| crystal | system | functional | remark | Zn 1s binding energy shift without final-state effects, relative to the Zn average in the defect-free film [eV] | initial-state Zn 1s core-level binding energy shift relative to the same atom in the defect-free structure [eV] |
|---|---|---|---|---|---|
| a-InGaZnO4 (cooling rate 270 K/ps) | Zn atom (bonded to 4 O; 3.24 Å from the defect) at interstitial H (charge -1; as a hydroxyl; nearest metals Zn at 2.4 Å, Zn at 2.5 Å, Ga at 2.5 Å, Zn at 2.9 Å and Zn at 3.1 Å) | r2SCAN | not checked against measurements; a learned potential made the glass; metals trap two of the electrons, and in HSE06 such forms are almost never as stable as charge +1; without the cell's charged background, about 0.2 eV higher per unit of positive charge; with the core hole its sign may differ | -0.05 | 0.10 |